According to r2SCAN with spin–orbit coupling, positive charge carriers (holes) in Ca₂P₂S₆ (P2₁/c) has a Seebeck coefficient at 300 K (doping 1e+18 per cm³) of 700 μV/K, a Seebeck coefficient at 300 K (doping 1e+19 per cm³) of 502 μV/K, a Seebeck coefficient at 300 K (doping 1e+20 per cm³) of 305 μV/K and a Seebeck coefficient at 300 K (doping 1e+21 per cm³) of 122 μV/K. At the r2SCAN with spin–orbit coupling level, positive charge carriers (holes) in Mg(H₂PO₄)₂·4H₂O (P1̄) (remark: The holes are so heavy that they may hop rather than move in bands, which the calculation assumes) shows a Seebeck coefficient at 300 K (doping 1e+18 per cm³) of 737 μV/K, a Seebeck coefficient at 300 K (doping 1e+19 per cm³) of 538 μV/K, a Seebeck coefficient at 300 K (doping 1e+20 per cm³) of 339 μV/K and a Seebeck coefficient at 300 K (doping 1e+21 per cm³) of 131 μV/K. At the DFT-r2SCAN level, CaGaO(BO₃) (Ccc2) (at 300 kelvin) shows a frequency below which heat is carried (50%) of 51 cm-1 and a frequency below which heat is carried (90%) of 151 cm-1. According to DFT-r2SCAN, Ag₂HgGeSeS₃ (Cm) has a highest polar longitudinal frequency of 384 cm-1. At the HSE06 with spin–orbit coupling level, positive charge carriers (holes) in SrLaMgNbO₆ (I4̄) shows a Seebeck coefficient at 900 K (doping 1e+18 per cm³) of 863 μV/K, a Seebeck coefficient at 900 K (doping 1e+19 per cm³) of 664 μV/K, a Seebeck coefficient at 900 K (doping 1e+20 per cm³) of 466 μV/K and a Seebeck coefficient at 900 K (doping 1e+21 per cm³) of 270 μV/K. At the DFT-PBEsol level, CrPdPt2 (P4/mmm) shows a phonon-limited resistivity at 300 K of 17.0 μΩ cm. At the r2SCAN with spin–orbit coupling level, holes in Sr4CaO5 (I4/m) shows a Seebeck coefficient at 600 K (doping 1e+18 per cm³) of 837 μV/K, a Seebeck coefficient at 600 K (doping 1e+19 per cm³) of 639 μV/K, a Seebeck coefficient at 600 K (doping 1e+20 per cm³) of 442 μV/K and a Seebeck coefficient at 600 K (doping 1e+21 per cm³) of 253 μV/K. According to DFT-r2SCAN, Hf₃Ni₄Bi₂Sb₂ (I4̄2m) has a mean on site force constant (Hf) of 190 N/m, a mean on site force constant (Ni) of 147 N/m, a mean on site force constant (Bi) of 159 N/m and a mean on site force constant (Sb) of 176 N/m. At the DFT-r2SCAN level, the 3d core orbital of germanium in Ga₂GeO₅ (Pnnm) (reference: germanium, in space group 227) shows a binding energy from the valence band top of 28.84 eV, a binding energy shift of -0.52 eV, an initial state part of the shift of -1.79 eV and a screening part of the shift of 1.27 eV. At the DFT-r2SCAN level, Rh₂(SeO₃)₃ (P6₃/m) shows an electron Frohlich coupling of 1.63, an electron polaron binding of 114 meV, an electron polaron mass of 3.9 m_e and a mean longitudinal polar phonon of 68 meV. At the DFT-r2SCAN level, γ-BaAlF₅ (remark: signs depend on the cell's orientation) shows a Pockels coefficient (r12) of 1.86 pm/V, a Pockels coefficient (r61) of 1.43 pm/V, a Pockels coefficient (r32) of -0.88 pm/V, a Pockels coefficient (r22) of -0.32 pm/V, a Pockels coefficient (r43) of 0.13 pm/V and a Pockels coefficient (r63) of 0.07 pm/V. According to r2SCAN with spin–orbit coupling, holes in 2H-PbI2 (P-3m1) has a Seebeck coefficient at 600 K (doping 1e+18 per cm³) of 670 μV/K, a Seebeck coefficient at 600 K (doping 1e+19 per cm³) of 474 μV/K, a Seebeck coefficient at 600 K (doping 1e+20 per cm³) of 292 μV/K and a Seebeck coefficient at 600 K (doping 1e+21 per cm³) of 143 μV/K.